Crystal & Symmetry & Theory & Result \\
\hline
cubic Rb$_{2}$PaWO$_{6}$ & Fm-3m & r2SCAN & PDOS(E$_{F}$) of protactinium 6d orbitals per eV per atom of Pa 0.27; PDOS(E$_{F}$) of protactinium 5f orbitals per eV per atom of Pa 1.52; PDOS(E$_{F}$) of tungsten 5d orbitals per eV per atom of W 2.12; PDOS(E$_{F}$) of oxygen 2p orbitals per eV per atom of O 0.090 \\
orthorhombic Ba$_{2}$AuUS$_{5}$ & Cmc2$_{1}$ & r2SCAN+rVV10 & PDOS(E$_{F}$) of barium 5d orbitals per eV per atom of Ba 0.043; PDOS(E$_{F}$) of gold 5d orbitals per eV per atom of Au 0.42; PDOS(E$_{F}$) of uranium 6d orbitals per eV per atom of U 0.11; PDOS(E$_{F}$) of uranium 5f orbitals per eV per atom of U 1.56; PDOS(E$_{F}$) of sulfur 3p orbitals per eV per atom of S 0.18 \\
YFe5 & F-43m & r2SCAN & PDOS(E$_{F}$) of yttrium 4d orbitals per eV per atom of Y 0.51; PDOS(E$_{F}$) of iron 3d orbitals per eV per atom of Fe 0.97 \\
tetragonal CeAcB$_{12}$ & P4/mmm & r2SCAN & PDOS(E$_{F}$) of cerium 5d orbitals per eV per atom of Ce 0.29; PDOS(E$_{F}$) of cerium 4f orbitals per eV per atom of Ce 1.02; PDOS(E$_{F}$) of actinium 6d orbitals per eV per atom of Ac 0.21; PDOS(E$_{F}$) of actinium 5f orbitals per eV per atom of Ac 0.098; PDOS(E$_{F}$) of boron 2p orbitals per eV per atom of B 0.064 \\
trigonal HfRu$_{3}$Ga$_{2}$ & P-3m1 & r2SCAN & PDOS(E$_{F}$) of hafnium 5d orbitals per eV per atom of Hf 0.15; PDOS(E$_{F}$) of ruthenium 4d orbitals per eV per atom of Ru 0.94; PDOS(E$_{F}$) of gallium 4s orbitals per eV per atom of Ga 0.030; PDOS(E$_{F}$) of gallium 4p orbitals per eV per atom of Ga 0.15 \\
Y3Pt2Sn3 & Cmcm & r2SCAN & PDOS(E$_{F}$) of yttrium 4d orbitals per eV per atom of Y 0.42; PDOS(E$_{F}$) of platinum 5d orbitals per eV per atom of Pt 0.14; PDOS(E$_{F}$) of tin 5s orbitals per eV per atom of Sn 0.018; PDOS(E$_{F}$) of tin 5p orbitals per eV per atom of Sn 0.18 \\
orthorhombic Hf$_{2}$Nb$_{3}$Ge$_{4}$ & Pnma & r2SCAN & PDOS(E$_{F}$) of hafnium 5d orbitals per eV per atom of Hf 0.46; PDOS(E$_{F}$) of niobium 4d orbitals per eV per atom of Nb 0.69; PDOS(E$_{F}$) of germanium 4s orbitals per eV per atom of Ge 0.008; PDOS(E$_{F}$) of germanium 4p orbitals per eV per atom of Ge 0.11 \\
trigonal Ca$_{2}$Pd$_{12}$As$_{7}$ & P-3 & r2SCAN & PDOS(E$_{F}$) of calcium 3d orbitals per eV per atom of Ca 0.37; PDOS(E$_{F}$) of palladium 4d orbitals per eV per atom of Pd 0.44; PDOS(E$_{F}$) of arsenic 4s orbitals per eV per atom of As 0.053; PDOS(E$_{F}$) of arsenic 4p orbitals per eV per atom of As 0.62 \\
orthorhombic Ca$_{2}$In$_{3}$Sn$_{3}$ & Pmmm & r2SCAN & PDOS(E$_{F}$) of calcium 3d orbitals per eV per atom of Ca 0.35; PDOS(E$_{F}$) of indium 5s orbitals per eV per atom of In 0.12; PDOS(E$_{F}$) of indium 5p orbitals per eV per atom of In 0.34; PDOS(E$_{F}$) of tin 5s orbitals per eV per atom of Sn 0.084; PDOS(E$_{F}$) of tin 5p orbitals per eV per atom of Sn 0.45 \\
triclinic CaMo$_{6}$Se$_{4}$S$_{4}$ & P1 & r2SCAN & PDOS(E$_{F}$) of calcium 3d orbitals per eV per atom of Ca 0.053; PDOS(E$_{F}$) of molybdenum 4d orbitals per eV per atom of Mo 0.45; PDOS(E$_{F}$) of selenium 4p orbitals per eV per atom of Se 0.16; PDOS(E$_{F}$) of sulfur 3p orbitals per eV per atom of S 0.15 \\
orthorhombic Pr$_{2}$Ru$_{3}$Ge$_{5}$ & Ibam & r2SCAN & PDOS(E$_{F}$) of praseodymium 5d orbitals per eV per atom of Pr 0.15; PDOS(E$_{F}$) of ruthenium 4d orbitals per eV per atom of Ru 0.24; PDOS(E$_{F}$) of germanium 4s orbitals per eV per atom of Ge 0.010; PDOS(E$_{F}$) of germanium 4p orbitals per eV per atom of Ge 0.094 \\
La8Ni2Ru & C2/m & r2SCAN & PDOS(E$_{F}$) of lanthanum 5d orbitals per eV per atom of La 0.94; PDOS(E$_{F}$) of lanthanum 4f orbitals per eV per atom of La 0.093; PDOS(E$_{F}$) of nickel 3d orbitals per eV per atom of Ni 0.23; PDOS(E$_{F}$) of ruthenium 4d orbitals per eV per atom of Ru 0.34 \\